First-principles data

w-aluminum nitride, Ge–Be complex (Ge_Al–Be_Al), charge -1, spin 1/2, about Cs symmetry; PBEsol on HSE06 geometries (remark: this charge is never the stable one); integrated spin density summed over all Al sites 0.22 electrons; integrated spin density summed over all Be sites 0.01 electrons; integrated spin density summed over all Ge sites 0.22 electrons; integrated spin density summed over all N sites 0.54 electrons
corundum (aluminum oxide), Zn–Y complex (Zn_Al–Y_Al), charge 0, spin 1/2, about C1 symmetry; r²SCAN on HSE06 geometries; integrated spin density summed over all Al sites -0.02 electrons; integrated spin density summed over all O sites 0.98 electrons; integrated spin density summed over all Y sites 0.01 electrons; integrated spin density summed over all Zn sites 0.03 electrons
HfZrO4 (HZO) in No. 7, F–Al complex (F_O–Al_Zr), polar orthorhombic phase, Hf and Zr in alternate (001) planes, charge +1, spin 1/2, on the O site with 2 Hf and 1 Zr at a mean 2.11 Å, about C1 symmetry; DD-PBE0 on HSE06 geometries (remark: a lower, rearranged state exists); integrated spin density summed over all Al sites -0.01 electrons; integrated spin density summed over all F sites 0.00 electrons; integrated spin density summed over all Hf sites -0.01 electrons; integrated spin density summed over all O sites 1.02 electrons; integrated spin density summed over all Zr sites 0.00 electrons
wurtzite GaN in P63mc, Al on Ga's site next to Mg on Ga's site, charge 0, spin 1/2, about C1 symmetry; DD-PBE0 on HSE06 geometries (remark: may not be the lowest state of this charge; not fully relaxed; the cell is far too small for this state); integrated spin density summed over all Al sites 0.00 electrons; integrated spin density summed over all Ga sites -0.06 electrons; integrated spin density summed over all Mg sites 0.00 electrons; integrated spin density summed over all N sites 1.06 electrons
4H-silicon carbide, B–Al complex (B_C–Al_Si), 4H polytype, charge +1, spin 1/2, on the hexagonal site of Si and the quasi-cubic site of C, about Cs symmetry; DD-PBE0 on HSE06 geometries (remark: this charge is never the stable one; probably depends on the cell's size); integrated spin density summed over all Al sites 0.00 electrons; integrated spin density summed over all B sites 0.15 electrons; integrated spin density summed over all C sites 0.75 electrons; integrated spin density summed over all Si sites 0.10 electrons
rutile tin dioxide in No. 136, Zn–Al complex (Zn_Sn–Al_Sn), charge -2, spin 1/2, about Cs symmetry; HSE06; integrated spin density summed over all Al sites -0.01 electrons; integrated spin density summed over all O sites 1.02 electrons; integrated spin density summed over all Sn sites -0.01 electrons; integrated spin density summed over all Zn sites 0.00 electrons
alpha-quartz silica, Sn–Al complex (Sn_Si–Al_Si), charge 0, spin 1/2, about C1 symmetry; PBEsol on HSE06 geometries (remark: HSE06, which gave the structure, may spread the hole too far); integrated spin density summed over all Al sites -0.01 electrons; integrated spin density summed over all O sites 1.02 electrons; integrated spin density summed over all Si sites 0.00 electrons; integrated spin density summed over all Sn sites -0.01 electrons